DFT results

DFT-r2SCAN predicts that NiGe2 (space group I4/mcm) has a net moment of 0.00 μB per atom. r2SCAN, against HSE06's band edges predicts that Zn on Ge's site in Mg2GeS4 (space group Pnma) has a defect's donor level, below the conduction-band bottom of 2.79 eV and a defect's deepest level, from the nearer band edge of 1.59 eV.